Compound, System, Functional, Remark, C_Q (e²qQ/h) of ⁶⁷Zn [MHz]
"a-InGaZnO4 (low density, 5.24 g/cc)", "Zn atom (bonded to 4 O at 1.91 to 2.04 Å), defect-free, melt-quenched sample 7", LAK on r2SCAN geometries, such values missed their lab check; a learned potential made the glass, 21.3